First-principles data

With BLYP, we obtain for the (101) surface of Nb2Co2In (space group P4/mbm) (7.0 Å film) (remark: doubtful: it includes the strain energy of another functional's geometry) a surface energy of 1.5 J/m2. With LDA, we obtain for an Y2Ni2Te(11-20) slab (space group P-6m2) (thickness t = 6.0 Å) (remark: doubtful: it includes the strain energy of another functional's geometry) a surface energy of 1.4 J/m2. Calculations on a Ru3B(110) slab (space group Cmcm) (thickness t = 5.3 Å) with r²SCAN yield a surface energy of 3.5 J/m2. Calculations on the (001) surface of Zr4Al (space group I4/m) (8.5 Å film) with optB88-vdW (remark: doubtful: it includes the strain energy of another functional's geometry) yield a surface energy of 1.7 J/m2. Calculations on an AlB2-type BaGa2(11-20) slab (thickness t = 8.7 Å) with r²SCAN yield a surface energy of 0.8 J/m2. Calculations on a Zr2AuGe2(100) slab (space group P4/mbm) (thickness t = 10.2 Å) with r²SCAN+SOC (remark: doubtful: it includes the strain energy of another functional's geometry) yield a surface energy of 1.6 J/m2. Calculations on the (100) surface of Ta3W2Mo3 (space group Immm) (4.8 Å film) with PET-OMat-S (machine-learned potential) yield a surface energy of 3.3 J/m2. With GGA-PBEsol, we obtain for an ordered PtGe0.5Sn0.5(100) slab (space group Pmmn) (thickness t = 6.0 Å) a surface energy of 1.2 J/m2. Calculations on an ordered Ba1.5Ca0.5Mg(101) slab (space group P4/mmm) (thickness t = 8.2 Å) with PET-OMat-S (machine-learned potential) yield a surface energy of 0.3 J/m2. With PET-OMAD-S (machine-learned potential), we obtain for the (010) surface of CsAuS (space group Cmcm) (8.4 Å film) a surface energy of 0.2 J/m2. With r²SCAN, we obtain for a BaYZn2Ge2(11-20) slab (space group P-3m1) (thickness t = 8.5 Å) a surface energy of 1.0 J/m2. Calculations on a (010) slab of ferrous pyrophosphate (Fe2P2O7) (space group C2/m) (thickness t = 12.0 Å) with GGA-PBEsol yield a surface energy of 0.4 J/m2. Calculations on a MnIrCoAl(110) slab (space group F-43m) (thickness t = 10.3 Å) with r²SCAN yield a surface energy of 2.3 J/m2. With GGA-PBEsol, we obtain for the (110) surface of VPd2Cu (space group P4/mmm) (5.8 Å film) a surface energy of 2.1 J/m2. Calculations on a Pd4Au3Sn2(001) slab (space group C2/m) (thickness t = 8.4 Å) with r²SCAN yield a surface energy of 1.3 J/m2. Calculations on an IrCo5(10-10) slab (space group P-62m) (thickness t = 3.8 Å) with PET-OMat-S (machine-learned potential) yield a surface energy of 2.5 J/m2. With SevenNet-0 (machine-learned potential), we obtain for the (11-20) surface of PdNi3In6 (space group P3m1) (4.4 Å film) a surface energy of 0.6 J/m2. Calculations on a CrCu8(110) slab (space group I4/mmm) (thickness t = 10.8 Å) with GGA-PBEsol yield a surface energy of 1.8 J/m2. Calculations on the (110) surface of Cu5Al4 (space group I4/mmm) (5.6 Å film) with r²SCAN+rVV10 yield a surface energy of 1.7 J/m2. Calculations on the (110) surface of Fe3Al2B2 (space group Cmmm) (14.2 Å film) with r²SCAN (remark: doubtful: it includes the strain energy of another functional's geometry) yield a surface energy of 2.9 J/m2. Calculations on the (010) surface of LiLa2O3H (space group Immm) (5.6 Å film) with N12-SX (remark: doubtful: it includes the strain energy of another functional's geometry) yield a surface energy of 1.2 J/m2. Calculations on the (100) surface of Hg2ZnSTe2 (space group I-4m2) (6.5 Å film) with GGA-PBEsol yield a surface energy of 0.3 J/m2. Calculations on the (10-10) surface of CaCuBi (space group P63mc) (15.9 Å film) with GGA-PBEsol yield a surface energy of 1.0 J/m2. With PET-OMat-S (machine-learned potential), we obtain for a Mg2Pd3Sn(10-10) slab (space group P-3m1) (thickness t = 11.7 Å) a surface energy of 1.0 J/m2. Calculations on a PtAgO2(010) slab (space group C2/m) (thickness t = 7.7 Å) with MACE-MPA-0 (machine-learned potential) yield a surface energy of 1.3 J/m2. With GGA-PBEsol, we obtain for an Y3ScIn4(110) slab (space group P4/mmm) (thickness t = 10.3 Å) a surface energy of 1.0 J/m2. Calculations on the (100) surface of ZrTiSn (space group I4/mmm) (4.0 Å film) with GGA-PBEsol yield a surface energy of 1.9 J/m2. Calculations on an Ag8In(001) slab (space group I4/mmm) (thickness t = 4.1 Å) with r²SCAN+SOC (remark: doubtful: it includes the strain energy of another functional's geometry) yield a surface energy of 1.0 J/m2. Calculations on a SrTcO3(001) slab (space group C2/m) (thickness t = 8.2 Å) with r²SCAN yield a surface energy of 1.1 J/m2. Calculations on a HNiOCl(010) slab (space group R3m) (thickness t = 8.1 Å) with HSE (remark: doubtful: it includes the strain energy of another functional's geometry) yield a surface energy of 0.3 J/m2. Calculations on an AuAsTe(001) slab (space group C2/m) (thickness t = 6.6 Å) with GGA-PBEsol yield a surface energy of 0.3 J/m2. With HSE, we obtain for the (110) surface of Ta2Co2AlSb (space group I-42d) (10.2 Å film) (remark: doubtful: it includes the strain energy of another functional's geometry) a surface energy of 2.6 J/m2.